β-Ga$_2$O$_3$($\bar{2}$01) covered by Tb was studied in DFT (r2SCAN), where its interfacial energy equals -7.71 J/m².

hexagonal MoTe$_2$(0001)/trigonal Te(10$\bar{1}$0) was studied in r²SCAN+rVV10, where its interface separation energy equals 0.29 J/m², its shortest interfacial contact distance equals 3.55 Å and its interface dipole potential equals -0.07 eV.

Within r²SCAN+rVV10, Pm-3m YPt3(100) on F-43m ZnS(110) (remark: this method failed a lab check: work of separation) is found to have an interface separation energy of 1.71 J/m².

InP(100) covered by Sb was studied in DFT (r2SCAN), where its interfacial energy equals 0.49 J/m².

Within r²SCAN+rVV10, P42/mnm TaO2(100) on P-3m1 HfS2(0001) is found to have a shortest interfacial contact distance of 2.92 Å and an interface dipole potential of -0.35 eV.

a film of trigonal La$_2$O$_3$(0001) on cubic AlAs(111)A was studied in r²SCAN+rVV10 with HSE06 band edges, where its VBM of La$_2$O$_3$ relative to AlAs equals -3.06 eV and its CBM of La$_2$O$_3$ relative to AlAs equals 0.24 eV.

Within r²SCAN+rVV10, monolayer SnS on Pd(100) (remark: the sheet didn't stay whole) is found to have an unrelaxed work of adhesion of 2.611 J/m², an interfacial spacing of 2.004 Å, a work function Φ of the contact of 5.170 eV and a vacuum level shift on adding the 2D layer of -1.141 eV.

diamond(110) covered by TiC was studied in DFT (r2SCAN), where its interfacial energy equals 4.62 J/m².

Within HSE06 with r²SCAN's spin-orbit shift, MoTeSe on WS2 is found to have a calculated band gap of WS$_2$ of 2.044 eV and a calculated band gap of MoTeSe of 1.592 eV.

P4/mmm FePd(101) on I41/amd TaBO4(110) was studied in r²SCAN+rVV10, where its shortest interfacial contact distance equals 2.00 Å and its interface dipole potential equals -0.45 eV.

Within HSE06 with spin–orbit coupling, ZnO/Mg0.0625Cd0.125Zn0.8125O on ZnO(0001) (remark: this method failed a lab check: barrier for holes) is found to have a VBM of ZnO relative to Mg$_{0.0625}$Cd$_{0.125}$Zn$_{0.8125}$O of -0.042 eV.

Within r²SCAN+rVV10, I41/a CaMoO4(001) on I41/amd TiO2(112) is found to have an interface separation energy of 1.45 J/m², a shortest interfacial contact distance of 2.16 Å and an interface dipole potential of -1.01 eV.